Simulation summary

## B2AsP [P-4m2], 2 + 2 superlattice
DFT-HSE06 results
density: 4.227 g/cm³
mean distance to the nearest neighbour: 2.001 Å
lattice constant a: 3.283 Å
lattice constant c: 9.297 Å
mean distance from P to its 4 nearest neighbours: 1.981 Å
mean distance from As to its 4 nearest neighbours: 2.042 Å

## ordered Ba$_{0.5}$Sr$_{0.5}$O [P-3m1], (2,2) superlattice
DFT-HSE06 results
bulk modulus: 81 GPa

## Ge$_4$La$_2$PdPt [Amm2], (1,1) superlattice
mBEEF results
remark: doubtful: it includes the strain energy of another functional's geometry
formation energy: -1.00 eV/atom

## PtTi$_2$ [I4/mmm]
DFT-HSE06 results
formation energy: -0.79 eV/atom

## Ca$_2$CdS$_4$Zn [Pmm2]
SOGGA results
electron effective mass: 0.25 m_e

## Co$_3$Ir$_3$Ti$_2$ [R-3m], (1,1) superlattice
DFT-PBEsol results
bulk modulus: 280 GPa

## Hf$_3$IrRu$_2$ [P4/mmm]
DFT-r2SCAN results
density of states within about 0.4 eV of the Fermi level: 0.531 states/eV per atom

## GeSiTaV$_2$Zr [Pm], (2,2) superlattice
DFT-PBEsol results
volume: 15.3 Å³/atom

## O$_3$Sr$_2$V [P-3m1]
DFT-r2SCAN results
remark: not the ground state
electron effective mass: 0.56 m_e

## Br$_2$Cl$_2$Li$_2$Mn [Pmm2], (2,2) superlattice
DFT-HSE06 results
largest spin moment on one atom: 4.584 μB

## Pt$_2$Si$_4$TiZr [C2/m], (2,2) superlattice
SevenNet-0 (machine-learned potential) results
remark: doubtful: it relaxed to a cell whose proportions differ from the given one's by over 8%
bulk modulus: 147 GPa

## CGe$_3$Si [Imm2]
DFT-r2SCAN results
volume: 17.5 Å³/atom

## Bi$_2$LuO$_8$Y [C2], (1,1) superlattice
SevenNet-l3i5 (machine-learned potential) results
elastic Debye temperature: 345.5 K

## neptunyl fluoride, freestanding sheet, 2L, parallel, top-layer O over bottom-layer F
DFT-HSE06 results
ionization potential: 9.62 eV

## boron monoselenide, freestanding sheet, 2L, parallel, top-layer Se over bottom-layer B
N12-SX results
ionization potential: 5.86 eV

## AgCuS$_4$Sc$_2$ [P222$_1$], (2,2) superlattice
DFT-r2SCAN results
formation energy: -1.32 eV/atom

## In2H2SeS [P1], 1 + 1 superlattice
PET-OMAD-S+D3(BJ) (machine-learned potential) results
remark: doubtful: it relaxed to a cell whose proportions differ from the given one's by over 8%
bulk modulus: 19 GPa

## GeLa$_4$PTe$_2$ [Cmmm]
DFT-r2SCAN results
density of states within about 0.4 eV of the Fermi level: 0.332 states/eV per atom

## Ag$_2$AlGaO$_4$ [R-3m], (1,1) superlattice
DFT-HSE06 results
formation energy: -1.65 eV/atom

## Ni5CuIn2 [R-3m]
DFT (LDA) results
density of states within about 0.4 eV of the Fermi level: 0.835 states/eV per atom

## NbIr3 [P63/mmc]
PBEsol+DMFT results
largest lasting moment of a d shell in the paramagnet: 0.030 μB
largest instantaneous moment of a d shell: 1.700 μB
mass enhancement of the quasiparticles: 1.009

## Al$_4$Mn$_2$NiPd [Pmmm], (1,1) superlattice
BEEF-vdW results
volume: 13.3 Å³/atom

## AgCdY$_2$ [Fm-3m]
PET-OMAD-S (machine-learned potential) results
shear modulus (Hill average): 21.96 GPa
Young's modulus (Hill average): 59.05 GPa
elastic constant C11: 78.55 GPa
elastic constant C12: 55.78 GPa
elastic constant C44: 34.01 GPa
highest zone-centre vibration of the computed cell: 147.6 cm⁻¹

## Au$_4$LuMg$_2$YZn$_4$ [P2/m], (1,1) superlattice
vdW-DF-cx results
density of states within about 0.4 eV of the Fermi level: 0.433 states/eV per atom